{"compound": "diamond-cubic Ge", "space_group": "Fd-3m", "system": "vacancy of Ge next to interstitial H, at the measured lattice, charge 0, spin 1/2, about Cs symmetry, nucleus: H with 1 Ge at 1.54 Å, part of the defect, 2.75 Å from the atom with the most spin", "method": "DD-PBE0 on HSE06 geometries", "remark": "probably depends on the cell's size; sensitive to the k-mesh; rough, as it's sensitive to the k-mesh", "isotropic component of the ¹H hyperfine tensor [MHz]": -1.24, "¹H anisotropic hyperfine constant b (A∥ = a + 2b) [MHz]": 1.75}
{"compound": "TaN", "space_group": "P-62m", "system": "manganese substitutional on nitrogen", "method": "RPBE on r2SCAN geometries", "remark": "not checked against measurements; may not be converged with the cell's size", "heat of solution of manganese (references: bulk Mn, N2) [eV]": 6.11}
{"compound": "Mo", "space_group": "Im-3m", "system": "cleavage through a sheet of interstitial He in the (100) plane, 2.52 He per nm² or 1 per 4 primitive cells of the plane, neutral cell, cut between atomic planes 1.58 Å apart", "method": "RPBE on rescaled r2SCAN geometries", "remark": "not checked against measurements; may be of another magnetic state", "change in relaxed cleavage energy per helium atom (energy of segregation from the crystal to the cleaved surface, negative means embrittlement) [eV]": -5.49, "relative shift of the relaxed separation work from the pure-crystal value [%]": -36.6, "relaxed work of separation W_sep (both surfaces combined) [J/m²]": 3.77}
{"compound": "elementary step CC(O)CC(CF3)O* → CCCC(CF3)O* + O* on the Al/Cu-terminated θ-CuAl2(101) surface", "method": "rev-vdW-DF2", "remark": "the surface itself rearranges", "C-O bond length in the transition state (breaking bond) [Å]": 1.87, "rigid-slab imaginary frequency at the first-order saddle point, given as a positive number [1/cm]": 410, "Bader charge on the adsorbate in the transition state (net) [e]": -3.79, "zero-point vibrational energy correction to the forward reaction barrier [eV]": -0.06}
{"compound": "Si2Cl6 adsorbed on hydroxylated wurtzite ZnO(0001), with 5.6 bridging OH per nm²", "system": "coverage 0.92 per nm², reacted: split into Si2Cl5 (on O) and Cl (on Zn), 1 Si-Cl bond opened", "method": "rev-vdW-DF2//r2SCAN+rVV10", "remark": "not checked against measurements; the slab has an unscreened polarization field; other products may be lower", "reaction energy for chemisorption from the gas, with reaction at the surface (negative = exothermic) [eV]": -3.36}
{"compound": "beta-Si3N4", "system": "vacancy on the silicon sublattice neighboring the hydrogen interstitial, spin state with total moment 1 μB for defect charge 0 and 0 μB for defect charge -1", "method": "DD-r2SCAN", "remark": "from an extrapolated curve; such barriers missed their lab check, and real ones can be far lower", "classical hole capture barrier at charge -1 from the configuration coordinate diagram [eV]": 0.22}
{"compound": "silicon vacancy (V_Si) in the vicinity of the Si(001)-Si4O5N2 interface", "system": "d = 3.4 Å into Si from interface 1, 4 bonded Si neighbours", "method": "HSE06", "remark": "one site in one model; a broken-symmetry spin state", "spin-only total magnetic moment of the supercell, charge state 0 [μ_B]": 0.00, "closest Si–Si distance across the vacancy at charge 0 [Å]": 2.79, "largest atomic Hirshfeld spin population, on Si, charge state 0 [μ_B]": 0.49}
{"compound": "Zn4SeS3", "space_group": "P-43m", "system": "germanium substitutional on selenium, ordered alloy, at the chemical-potential limit that minimizes the defect formation energy, μ_Ge = 0 eV and μ_Se = -1.7 eV referenced to the elements", "method": "r2SCAN with HSE06 band edges", "remark": "not checked against measurements", "defect formation energy at the valence band maximum (q = +3) [eV]": 0.90, "defect formation energy at the valence band maximum (q = +2) [eV]": 1.18, "defect formation energy at the valence band maximum (q = +1) [eV]": 1.47, "defect formation energy at the valence band maximum (q = 0) [eV]": 2.50, "defect formation energy at the valence band maximum (q = -1) [eV]": 4.21, "defect formation energy at the valence band maximum (q = -2) [eV]": 6.64}
{"compound": "quartz (SiO2)", "space_group": "P3221", "system": "silver substitutional on silicon, spin state with total moment 0 μB for defect charge -1 and 1 μB for defect charge -2", "method": "HISS", "remark": "a lower electronic state was found; one vibration describes it poorly; other motions may carry the capture; such barriers missed their lab check, and real ones can be far lower", "Marcus electron-capture barrier, q = -1 [eV]": 0.81}
{"compound": "atomic Cl adsorbed on Ru/Si-terminated CsCl-type RuSi(110) precovered with 3.1 Cl per nm²", "system": "in-plane cell area 0.97 nm²", "method": "rev-vdW-DF2", "adsorbate net charge from Bader charge analysis [e]": -0.53, "Δφ on adsorption [eV]": -0.08, "highest harmonic wavenumber of the adsorbate [1/cm]": 208}
{"compound": "BN", "space_group": "F-43m", "system": "carbon substitutional on boron neighboring a carbon substitutional on nitrogen, charge +1, spin 1/2, about Cs symmetry, nucleus: B with 3 N at 1.55 to 1.59 Å and 1 C at 1.60 Å, 1.6 Å from the atom with the most spin, mean of 2 alike", "method": "PBEsol on HSE06 geometries", "isotropic ¹¹B hyperfine coupling constant [MHz]": -3.35, "dipolar hyperfine coupling T of ¹¹B (A∥ = a_iso + 2T) [MHz]": 1.75, "boron-11 quadrupole coupling constant (QCC) [MHz]": -1.07, "net unpaired spin inside the atomic Voronoi polyhedron [electrons]": 0.011}
{"compound": "a-InZnO (In:Zn = 2:1)", "system": "In atom (neighbours O at 2.03, 2.06, 2.09 and 2.10 Å; nearest metal Zn at 2.94 Å; 3.07 Å from the defect) at interstitial H (charge +1; as a hydroxyl; nearest metals In at 2.6 Å, In at 2.7 Å, In at 3.0 Å, In at 3.1 Å and In at 3.1 Å)", "method": "r2SCAN", "remark": "not checked against measurements; a learned potential made the glass; includes a lasting rearrangement of the glass; without the cell's charged background, about 0.2 eV higher per unit of positive charge; with the core hole its sign may differ", "initial-state contribution to the In 1s binding energy shift from the average over In atoms in the defect-free film [eV]": -0.07, "initial-state contribution to the In 1s binding energy shift, referenced to the same atom with no defect present [eV]": 0.35}